Formula & Symmetry & System & Theory & Remark & Result \\
\hline
Pt2Ni2SiGe3 & Pm & Pb substituting for Pt (next to 5 Ge, 4 Ni and 1 Si), 1 in 8 & optB88-vdW & - & D(E) averaged from about 0.4 eV below to about 0.4 eV above E_F 0.396 states/eV per atom \\
C1b AuMnSn & - & neutral Au monovacancy, supercell of 24 atoms & PBEsol & doubtful & total spin moment per cell 31.74 Bohr magnetons \\